Simulation summary

V11Pt in Immm was studied in r2SCAN, where its width of hyperbolic range equals 0.00 eV and its mean interband ε2 from 800 to 2500 nm equals 45.
Within r²SCAN+rVV10, Tl2CdNpS4 in P2/m, No. 10 is found to have a net magnetic moment of 0.00 μB/atom.
Within r2SCAN, Ta6Nb5Ir in Immm, No. 71 is found to have a mean Bader charge (Ta) of 0.22 e, a mean Bader charge (Nb) of 0.14 e and a mean Bader charge (Ir) of -2.03 e.
Hf6CoP2 in P-62m, No. 189 was studied in r2SCAN, where its states at the Fermi level equals 0.57 per eV per atom.
Within r²SCAN+rVV10, Pt3Bi4Te2 in P31m is found to have a mean Bader charge (Pt) of -0.77 e, a mean Bader charge (Bi) of 0.53 e and a mean Bader charge (Te) of 0.09 e.
Zr5Pb3Sn in P6_3/mcm, No. 193 was studied in r2SCAN, where its absorption of a small sphere in water (400 to 700 nm) equals 12 μm²/μm³ and its absorption of a small sphere in water (700 to 1350 nm) equals 4.8 μm²/μm³.
Zn2Ga5Sn in Immm, No. 71 was studied in r2SCAN, where its unscreened plasma energy of free electrons equals 7.95 eV, its least unscreened plasma energy over polarisations equals 7.52 eV, its lowest plasmon equals 13.52 eV, its plasmonic quality −ε1/ε2 at 633 nm equals 1.5, its sunlight absorbed by an opaque piece equals 13 % and its daylight through a 10 nm film equals 8 %.
Na2ZnPo2 in Ibam was studied in r²SCAN+rVV10, where its electron mass (along c) equals 0.13 m_e, its electron mass (along a) equals 0.14 m_e and its electron mass (along b) equals 0.14 m_e.